DFT results

1. WO2, (100) film, about 10 Å thick, with S for the outermost O: GGA-PBE average nearest-neighbor distance 2.007 Å, height difference Δz between the highest and lowest atoms 11.00 Å, minimum distance d_min from a substitution site to any atom in the rest of the slab 2.287 Å
2. monoclinic PdTa2S5Se (space group Cm), 2D form, 2 layers: rVV10 (remark: doubtful) workfunction 5.52 eV
3. tetragonal Mn2Sb (space group P4/nmm), (100) slab, 7.7 Å film: GGA-PBEsol (remark: not the ground state; doubtful) near-Fermi-level density of states (DOS, window half-width ≈ 0.2 eV) 0.846 states/eV per atom
4. SnGeSi (space group Cm), (010) surface, 8.4 Å film, hydrogen-capped: HSE electron affinity χ 3.25 eV
5. rhombohedral Sc2Te3 (space group R-3m), 2D form, 2 layers: MACE-MPA-0+D3(BJ) (machine-learned potential) cleavage energy 0.40 J/m²
6. orthorhombic TiNiSi2 (space group Pmn21), (100) slab, 7.6 Å film: GGA-PBEsol near-Fermi-level density of states (DOS, window half-width ≈ 0.2 eV) 0.462 states/eV per atom
7. cubic SrTiO3 (space group Pm-3m), Nb substituting for Ti, 1 in 8: LAK (remark: doubtful) net magnetic moment of the simulation cell (spin only) 0.010 μ_B, largest single-site spin moment (m_max) 0.003 μ_B
8. Ta3Ge2Si4 (space group C222): LDA (remark: doubtful: it includes the strain energy of another functional's geometry) enthalpy of formation -0.45 eV/atom